amorphous HfO2 with 6.7×10¹⁴ OH/cm², tris(methylcyclopentadienyl)yttrium adsorbed on a full inhibitor layer of (dimethylamino)trimethylsilane (bound by SiMe3(NMe2) + H* → SiC3H9* + C2H7N; 2.5 per nm²), less one molecule per cell,, 1.19 nm² surface unit cell / ωB97M-V//r2SCAN+rVV10 (remark: not checked against measurements; one patch of a glass that a learned potential made) / molecular ΔE_ads (negative for binding) -1.30 eV